{"compound": "AlNb₂C MAX phase", "method": "OFR2", "near-Fermi-level density of states (DOS, window half-width ≈ 0.4 eV) [states/eV per atom]": 0.376}
{"compound": "ZnAgHf", "space_group": "#189", "system": "neutral silver-on-hafnium antisite defect (AgHf), supercell of 27 atoms", "method": "DFT-r2SCAN", "near-Fermi-level density of states (DOS, window half-width ≈ 0.4 eV) [states/eV per atom]": 0.568}